* cubic Ir (space group Fm-3m), suspended (111)-oriented film, 0.67 nm in thickness,, 3-atomic-layer slab, ordered Cl adsorption on the top side at a coverage of 7.8 × 10¹⁴ atoms/cm², conduction along [10-1] at 300 K: PBEsol on rescaled r2SCAN geometries (remark: not checked against measurements; the adsorbed atoms are so close that they probably repel and overlap) ballistic conductance per unit width for a Fermi level shift of -0.2 eV 13.7 G₀/nm, ballistic conductance per unit width for a Fermi level shift of -0.1 eV 13.5 G₀/nm, ballistic conductance per unit width for a Fermi level shift of +0.1 eV 13.6 G₀/nm, ballistic conductance per unit width for a Fermi level shift of +0.2 eV 13.9 G₀/nm
* diffusion of the pair of substitutional S and a vacancy on Rh sites along the Σ3 (111)[1-10] symmetric tilt grain boundary in CsCl-type RhAl: r2SCAN (remark: not checked against measurements) segregation energy referenced to the identical defect in bulk RhAl (negative values favor segregation) -2.07 eV
* Ga-Zn-O in the amorphous phase (Ga:Zn at. ratio 1:2), Zn atom (neighbours O at 1.90, 1.97, 2.03 and 2.27 Å; H at 1.85 Å; nearest metal Zn at 2.91 Å; 1.85 Å from the defect) at interstitial H (charge 0; as H on metal; nearest metals Zn at 1.7 Å, Zn at 1.9 Å, Ga at 2.9 Å, Zn at 3.6 Å and Ga at 3.7 Å): HSE06 on r2SCAN geometries (remark: a learned potential made the glass; the structure isn't a minimum in HSE06; the isotropic part lacks core polarization; this form is never the stable one in HSE06) contact hyperfine coupling to the Zn-67 nucleus -44.9 MHz, smallest-magnitude ⁶⁷Zn A-tensor principal component -33.6 MHz, intermediate-magnitude principal component of the zinc-67 hyperfine interaction -45.7 MHz, principal ⁶⁷Zn HFCC (largest in magnitude) -55.3 MHz
* isolated neutral Be–Y atom pair, lowest state found, head-on (180° c.m. scattering), c.m. energies: scalar-relativistic r2SCAN (remark: not checked against measurements) minimum approach distance at an energy of 1000 eV 0.3469 Å, minimum approach distance at an energy of 3000 eV 0.2035 Å